## ScLuAl2O6 (P21/c)
SevenNet-0 (machine-learned potential) results
volume: 11.3 Å³/atom

## Li2Mg2CS (P4mm)
DFT (PBEsol) results
mean electron effective mass: 0.21 m_e

## RuSe2 (P-3m1, trigonal)
DFT (LDA) results
density of states within about 0.2 eV of the Fermi level: 1.165 states/eV per atom
mean Fermi velocity: 3.053 10⁵ m/s
energy relative to the pyrite structure: 329.2 meV/atom

## LaTe (P63mc)
DFT (r2SCAN) results
density of states within about 0.2 eV of the Fermi level: 1.921 states/eV per atom
mean Fermi velocity: 1.634 10⁵ m/s
energy relative to the rocksalt structure: 623.6 meV/atom

## ordered Ga2.5Al0.5NP2 (Cm, monoclinic)
HSE06@PBE results
computed smallest direct gap: 1.090 eV

## CdI2-type SnSe2, [1-100] axis strained uniaxially by +1%
HSE06@PBE results
computed band gap: 0.86 eV
expt.: unstrained SnSe2 (P-3m1): band gap 1.0 eV

## NiV2 (Fm-3m, cubic)
PET-OMat-S (machine-learned potential) results
volume: 14.5 Å³/atom

## PbSi5N8 (R-3m, rhombohedral), with the lattice vectors of GeSi5N8
GFN1-xTB (tight binding) results
bulk modulus: 274 GPa

## spinel MnTi2O4, [110] axis strained uniaxially by +1.5%
CHGNet 0.3.0 (machine-learned potential) results
energy relative to the unstrained cell: 0.258 meV/atom
uniaxial stress, positive in tension: 0.648 GPa

## LuAlTa2O8 (P2, monoclinic)
DFT (PBE) results
hole mass (harmonic mean over directions): 1.880 m_e

## ordered Sn0.5Si0.5O2 (C2, monoclinic), P = 2 GPa
DFT (r2SCAN) results
mean electron effective mass: 0.57 m_e

## Al2GaAs3 (Imm2, orthorhombic)
GFN1-xTB (tight binding) results
volume: 22.4 Å³/atom

## PbTiO2Te (P4mm)
SevenNet-l3i5 (machine-learned potential) results
bulk modulus: 68 GPa

## ordered Ge0.625Si0.375 (P3m1, trigonal), [0001] axis strained uniaxially by -3.6%
DFT (PBE) results
remark: without LO-TO splitting
highest zone-center phonon frequency: 458 cm-1

## PdAu (R-3m, rhombohedral), +0.5% biaxial strain parallel to (0001)
DFT (PBEsol) results
lattice constant a: 2.847 Å
lattice constant c: 13.69 Å
density: 15.73 g/cm³
mean distance to the nearest neighbour: 2.812 Å
shortest distance from Au to its first shell of neighbours: 2.812 Å
longest distance from Au to its first shell of neighbours: 2.847 Å

## KFe2As2 (I4/mmm)
DFT (PBEsol) results
volume: 18.9 Å³/atom